Computed values

crystal & symmetry & system & experiment & method & remark & result \\
\hline
TaPtPd4 & P2/m, No. 10 & - & - & AM05 & - & electronic density of states near the Fermi level (within about 0.4 eV) 0.625 states/eV per atom \\
ordered ZnSe0.8Te0.2 & C2/m, No. 12 & - & - & r²SCAN & - & average of the 6 shortest interatomic distances from the Zn site 2.726 Å \\
MAX-phase V2CGa & - & - & - & LDA & doubtful: it includes the strain energy of another functional's geometry & formation energy from the elements -0.59 eV per atom \\
TaZn7 & Fm-3m, No. 225 & - & - & GGA-PBEsol & without LO-TO splitting & maximum zone-center phonon frequency (no LO-TO splitting) 221 1/cm \\
Mg3Zn3S2Te3Se & Cm, No. 8 & +1% uniaxial strain along [010] & - & LDA & - & calculated E_g (direct) 1.523 eV \\
Cs3F2Cl & P-3m1 & - & - & GGA-PBEsol & without LO-TO splitting & maximum zone-center phonon frequency (no LO-TO splitting) 202 1/cm \\
PdCd2 & P-3m1, No. 164 & - & - & GGA-PBEsol & - & Debye temperature from elastic wave velocities 177.1 K \\
Mg3BN3 & P4/mmm, No. 123 & -2.4% uniaxial strain along [001] & - & r²SCAN & - & mean transverse normal strain 0.436 % \\
CdGeAsSb & Cc, No. 9 & - & - & GAM & - & average volume per atom 30.9 A^3/atom \\
AlN & F-43m & +3% biaxial strain in the (001) plane & - & r²SCAN & - & E_strain 15.74 meV atom⁻¹; avg. in-plane stress (+ = tension) 7.907 GPa \\
Ni9GaGe2 & P-3m1, No. 164 & - & - & LDA & doubtful: it includes the strain energy of another functional's geometry & formation energy from the elements -0.34 eV per atom \\
Pb2AlNbO6 & Fm-3m & - & - & MS-B86bl & - & formation energy from the elements -2.01 eV per atom \\
Al6MoWCo4 & I4/mmm, No. 139 & - & - & AM05 & - & calculated band gap 0.00 eV \\
Rb2FCl & R-3m, No. 166 & - & - & PBEsol+D3 & - & formation energy from the elements -2.38 eV per atom \\
ZrTi2NbN4 & P4/mmm, No. 123 & - & - & AM05 & doubtful: it includes the strain energy of another functional's geometry & formation energy from the elements -1.61 eV per atom \\
ZrGeO4 & I41/amd & +0.5% biaxial strain in the (001) plane & - & r²SCAN & - & E_strain 0.642 meV atom⁻¹; avg. in-plane stress (+ = tension) 1.731 GPa \\
Sr2STe & P4/mmm & - & - & GGA-PBEsol & - & average volume per atom 31.6 A^3/atom \\
CaIr2SiPb & I4mm, No. 107 & - & - & GGA-PBEsol & - & compression modulus 103 GPa \\
Ta3Au2 & I4/mmm & - & - & WC & doubtful: it includes the strain energy of another functional's geometry & formation energy from the elements -0.17 eV per atom \\
Cu2C & Fm-3m, No. 225 & - & - & PET-OMat-S (machine-learned potential) & - & average volume per atom 10.2 A^3/atom \\
rhombohedral LaGaO3 & R-3c, No. 167 & +1.2% biaxial strain in the (0001) plane & unstrained LaGaO3 (high-temperature, LaAlO3 type, R-3c): a = 5.579, c = 13.54 Å (high-temperature phase, hexagonal axes); unstrained LaGaO3 (perovskite, Pnma): density 7.208 g/cm³ (from unit-cell volume) & r²SCAN & - & unit-cell edge length a 5.597 Å; c 13.25 Å; crystal density 7.111 g/cm^3; nearest-neighbor distance averaged over all atoms 2.080 Å; minimum first-shell distance around La 2.440 Å; distance from lanthanum to the furthest atom in its first coordination sphere 2.440 Å \\
Pd2AuZn6 & P-62m, No. 189 & - & - & MACE-MPA-0 (machine-learned potential) & - & average volume per atom 15.4 A^3/atom \\
Cu6AlGa & P-6m2 & - & - & r²SCAN & - & electronic density of states near the Fermi level (within about 0.2 eV) 0.296 states/eV per atom \\
ringwoodite (Mg2SiO4) & - & +3% uniaxial strain along [111] & unstrained Mg2SiO4 (forsterite, Pnma): band gap 8.4 eV (single crystal) & r²SCAN & - & calculated E_g (direct) 5.696 eV \\